Task: estimate the r2SCAN with HSE06 band edges result for O vacancy in SrNb2O4 in Pbcm (site 4d at 0.49 0.65 0.25, in the growth that favours it most).
Answer: defect formation energy at the valence band maximum (q = 0) 1.12 eV, defect formation energy at the valence band maximum (q = -1) 2.49 eV and defect formation energy at the valence band maximum (q = -2) 4.37 eV

Task: estimate the r2SCAN with HSE06 band edges result for a Co dopant on a Cu site (CoCu) in AgCuS in Pnma.
Answer: E$_{ZPL}$ (electron capture, initial charge +1) 0.80 eV, structural relaxation energy after a defect of charge +1 captures an electron 0.16 eV, average vibrational quantum for electron capture by a centre of charge +1 19 meV, Huang–Rhys factor S (lower bound, electron capture, q = +1) 8.3, configuration-coordinate crossing-point barrier for electron capture by the +1 charge state 0.64 eV and emission maximum assuming radiative electron capture by a center of charge +1 0.64 eV